- amorphous InGaZnO4 (cooled at 270 K/ps), In atom (neighbours O at 2.09, 2.12, 2.12, 2.22, 2.22 and 2.34 Å; nearest metal Ga at 3.13 Å; 4.75 Å from the defect) at an O vacancy (charge +1; the missing O was bonded to 1 In, 1 Ga and 1 Zn; nearest metals Zn at 1.7 Å, Ga at 2.1 Å, In at 2.5 Å, Ga at 3.2 Å and Ga at 3.5 Å): HSE06 on r²SCAN geometries (remark: not checked against measurements; a learned potential made the glass; this method's Ga and In couplings were 30 to 70% too small in two measured radicals; the isotropic part lacks core polarization; this form is never the stable one in HSE06) isotropic ¹¹⁵In hyperfine coupling 61.0 MHz, principal ¹¹⁵In hyperfine value (smallest in size) 57.5 MHz, principal ¹¹⁵In hyperfine value (middle in size) 57.9 MHz, principal ¹¹⁵In hyperfine value (largest in size) 67.5 MHz
- ordered In$_{0.125}$Al$_{0.875}$N (No. 8), Ta incorporated on the Al sublattice (TaAl), atomically ordered alloy, substitution at the 4b Wyckoff site, 4 neighbouring N atoms, average site–N distance 1.90 Å: r2SCAN meta-GGA (remark: the spin is unsure) unpaired electrons (charge +2) 0.0, unpaired electrons (charge +1) 1, unpaired electrons (charge 0) 2, local moment on the Ta atom (charge +1, in its PAW sphere) 0.55 μB, local moment on the Ta atom (charge 0, in its PAW sphere) 1.12 μB
- gas-phase oxygen transfer Ir(acac)(CO)2 + N2O → IrO(acac)(CO)2 + N2, acac: acetylacetonate: ωB97X-D3(BJ) transition-state entropy at 298 K and 1 bar (relative to the separated reactants, singlet path, step 2 of 2) -122.6 J/(mol K), zero-point contribution to the transition-state enthalpy (relative to the separated reactants, singlet path, step 2 of 2) -8.6 kJ/mol
- polar Pca2₁ phase of ZrO$_2$ with 6.25 cat.% Sr and 6.25 cat.% Mo, zero external stress, random alloy modelled by one Zr$_{28}$Sr$_2$Mo$_2$O$_{64}$ SQS: DFT (PBEsol) (remark: functionals disagree widely) mean static permittivity (at fixed strain) 31.7, static permittivity along the long axis a (at fixed strain) 24.6, static permittivity along b (at fixed strain) 34.2, static permittivity along the polar axis c (at fixed strain) 36.3
- clean Au(111) single-crystal surface, ordered monolayer of the thiol C18H38S (R-SH → RS* + ½ H2, R = octadecyl), coverage 3.92 molecules nm⁻², 2 per surface cell: r²SCAN+rVV10 on rev-vdW-DF2 geometries (remark: this kind of calculation missed its lab check; without the metal adatoms that real thiolates bind; such changes were mostly too negative; without the herringbone reconstruction) change in work function on coating -1.37 eV
- wurtzite ZnO, Cu in an interstitial position (Cu$_\text{i}$), defect charge +1, conc. 1E20 cm-3, temp. 300 K, relaxation-time approx., w/o free-carrier scattering: HSE06 (partly with r²SCAN force constants) + T-matrix and Boltzmann transport (remark: the same calculation in r2SCAN missed its lab check on dopants that give free carriers; the defect's scattering is probably a little low) phonon frequency (below which 50% of the heat is carried) 1.6 THz, phonon mean free path (below which 50% of the heat is carried) 160 nm
- NH-adsorbed hydroxylated anatase TiO$_2$ (001) surface, 4.7 terminal OH groups/nm², undissociated, 0.78 molecules/nm²: RPBE-D3//r²SCAN+rVV10 (remark: not checked against measurements; the real surface's reconstruction is left out; at best metastable, as a reacted form is lower in r2SCAN+rVV10) adsorption energy (negative if bound) -1.65 eV
- polar orthorhombic (Pca21) ZrO$_2$, (011) film, +3% biaxial strain, single domain, axis 1 = long axis, axis 3 ∥ P (fluorite reference): r²SCAN+rVV10 (remark: not checked against measurements) elastic constant C11 191 GPa, elastic constant C22 334 GPa, elastic constant C33 341 GPa, elastic constant C23 99 GPa, elastic constant C13 37 GPa, elastic constant C12 63 GPa
- gas-phase reaction GeH4 + H2O → GeH3(OH) + H2: CCSD(T)//PBE0-D3(BJ) (remark: not checked against measurements) reaction enthalpy at 298 K -1.6 kJ/mol
- polar orthorhombic (Pca21) Hf0.5Zr0.5O2 with Ce on 6.25% of the cation sites, (111) film at -2% biaxial strain, one quasi-random Hf15Zr15Ce2O64 cell: r²SCAN+rVV10 density 8.349 g/cm³, effective polar phonon frequency 313 cm-1
- dissociation step cyclo[C(CH$_2$CH$_3$)(SiCl$_3$)CHCHCHCH]_ads → CpEt_ads + SiCl$_3$_ads on the NiSi$_2$(111) slab terminated by Si: harmonic transition-state theory on RPBE//rev-vdW-DF2 (remark: the reactant is unbound in this method, so this means little) log10 of the forward rate constant in s⁻¹ (200 °C) 2.5, log10 of the forward rate constant in s⁻¹ (300 °C) 4.7, log10 of the forward rate constant in s⁻¹ (400 °C) 6.3
- reaction TiCpCl3* + Al* → TiCpCl2* + AlCl* on Al-terminated γ-TiAl(110): rev-vdW-DF2 (remark: this method puts whole depositions too far uphill) reaction energy (each species adsorbed separately) -1.70 eV